{"compound": "intermetallic LaYAu4", "system": "(101) surface slab, ~10 Å thick, outermost Au replaced by Pd", "method": "HSE", "work function Φ [eV]": 3.76}
{"compound": "intermetallic WMoIrAg(100) surface", "space_group": "Pmma", "system": "slab thickness = 8.9 Å", "method": "GGA-PBEsol", "average DOS within approximately ±0.2 eV of the Fermi level [states/eV per atom]": 0.829}
{"compound": "PbZrO3 (lead zirconium oxide)", "space_group": "P2_1/c", "system": "(110) surface, slab thickness = 8.7 Å", "method": "MS-PBEl", "electron affinity (EA) [eV]": 2.58}
{"compound": "intermetallic Ti3Co2Cu3(10-10) surface", "space_group": "P-62m", "system": "slab thickness = 11.2 Å", "method": "r²SCAN", "calculated VBM–CBM gap [eV]": 0.00}
{"compound": "Hf3Ti2Se8Te2", "space_group": "Cm", "system": "isolated sheet, 1 layer thick", "method": "r2SCAN+D3(BJ)", "work function Φ [eV]": 5.21}
{"compound": "Mg2CdZn4O7", "space_group": "R3m", "system": "neutral Mg-on-Zn antisite (site 1 of 4), 42-atom cell, from the pure elements", "method": "OFR2", "remark": "doubtful: it includes the strain energy of another functional's geometry", "defect formation energy [eV]": -2.37}
{"compound": "Ti4Cu2O", "space_group": "Fd-3m", "system": "Nb substituting for Cu, 1 in 8", "method": "GGA-PBEsol", "average DOS within approximately ±0.4 eV of the Fermi level [states/eV per atom]": 0.903, "cell spin magnetic moment [μ_B]": 0.001, "max. atomic spin moment ms [μ_B]": 0.000}
{"compound": "Ca3TaO6 (calcium tantalum oxide)", "space_group": "R-3", "system": "neutral O interstitial, 40-site supercell", "method": "HSE", "average DOS within approximately ±0.4 eV of the Fermi level [states/eV per atom]": 0.390}
{"compound": "Cs4CrSe2S2", "space_group": "C2", "method": "PET-OMat-S (machine-learned potential)", "enthalpy of formation [eV per atom]": -1.00}
{"compound": "Ba2SrCaTe4 (barium strontium calcium telluride)", "space_group": "P2/m", "method": "TM", "electron effective mass [mₑ]": 0.37}
{"compound": "Pb5STe4(010) surface", "space_group": "C2/m", "system": "slab thickness = 4.5 Å", "method": "r2SCAN+rVV10", "ionization energy [eV]": 4.70}
{"compound": "VMn2Zn", "space_group": "P4/mmm", "method": "GGA-PBEsol", "remark": "doubtful", "K0 [GPa]": 172}
{"compound": "Ag4In2SbAsSe8", "space_group": "Cm", "method": "r²SCAN", "directionally averaged hole effective mass (harmonic mean) [mₑ]": 1.618, "ΔE_mix vs. Aem2 Ag2InSbSe4 and Aem2 Ag2InAsSe4 [meV atom⁻¹]": 1.132}
{"compound": "IrAsTe(001) surface", "space_group": "P2_13", "system": "slab thickness = 15.4 Å", "method": "r²SCAN", "ionization energy [eV]": 5.05}
{"compound": "intermetallic Ru3Co2", "space_group": "P-3m1", "method": "GGA-PBEsol", "average DOS within approximately ±0.2 eV of the Fermi level [states/eV per atom]": 1.006, "spin polarisation in the vicinity of the Fermi level [%]": -3.96, "max. atomic spin moment ms [μ_B]": 1.294}
{"compound": "Cd2GeAs4", "space_group": "Pnma", "system": "substitutional Bi impurity at the Cd site, sublattice concentration 1/8", "method": "HSE", "calculated energy separation between the highest filled and lowest empty states [eV]": 0.000}